{"formula": "monoclinic Cu2SiS3", "sg": "Cc", "xc": "GW (G0W0 from r²SCAN)", "quasiparticle weight at valence top": 0.72, "quasiparticle weight at conduction bottom": 0.78}
{"formula": "monoclinic Tl2PbNp3O12", "sg": "C2/m", "xc": "r²SCAN+U", "other spins edge below the valence band top [eV]": 0.07, "other spins edge above the conduction band bottom [eV]": 0.01}
{"formula": "NiAuF", "sg": "Pmn21", "xc": "r2SCAN meta-GGA", "mean Bader charge (Ni) [e]": 0.98, "mean Bader charge (Au) [e]": -0.24, "mean Bader charge (F) [e]": -0.74}
{"formula": "monoclinic BiCu2Se3", "sg": "C2/m", "xc": "r²SCAN+rVV10", "width of hyperbolic range [eV]": 0.00, "mean interband ε2 from 800 to 2500 nm": 6.5}
{"formula": "monoclinic C26H30O19", "sg": "C2", "xc": "HSE06 hybrid DFT", "theoretical least direct gap [eV]": 3.76, "theoretical band gap with spin-orbit coupling [eV]": 3.72}
{"formula": "trigonal Ti3NbC2P2", "sg": "P3m1", "xc": "r2SCAN meta-GGA", "resistivity times mean free path along worst axis [×10⁻¹⁶ Ω m²]": 24.2}
{"formula": "tetragonal Li2BaSnSe4", "sg": "I-42m", "xc": "r²SCAN+rVV10 shifted to the HSE06 gap", "refractive index at 589 nm (across c)": 2.51, "refractive index at 589 nm (along c)": 2.45}
{"formula": "Hf2PbC MAX phase", "xc": "r2SCAN meta-GGA", "field gradient Vzz (C) [×10²¹ V/m²]": 0.10, "field gradient's asymmetry (C)": 0.00}